compound & case & theory & remark & result \\
\hline
Ga(tBu)3 adsorbed on α-cristobalite SiO2(101) with 4.9 single silanols per nm² & coverage 0.61 per nm², intact & HSE06-D3//r2SCAN+rVV10 & the same calculation in r2SCAN+rVV10 missed its lab check & adsorption energy (negative if bound) -1.19 eV \\
the gas-phase dissociative ionization e⁻ + GaH(NH2) → GaH + NH2⁺ + 2 e⁻ & - & B2GP-PLYP-D3(BJ)//ωB97X-D3(BJ) & not checked against measurements & thermochemical threshold energy at 0 K 13.30 eV \\
lone bismuth atom on a free-standing one-layer 1T-TiS$_2$ membrane with two S vacancies, one in each face and as near each other as possible & - & HSE06+rVV10 on r2SCAN+rVV10 geometries & not checked against measurements; the empty opening is metastable; assumes that the spin changes freely & barrier to pass through the sheet from where it lands 1.18 eV \\
layered hexagonal (held flat) AlN with B on 16.7% of the cation sites & clamped to the wurtzite phase's (0001) plane at -2% biaxial strain, one quasi-random Al40B8N48 cell & r2SCAN+rVV10 & not checked against measurements & energy relative to the wurtzite film 440.0 meV per formula unit \\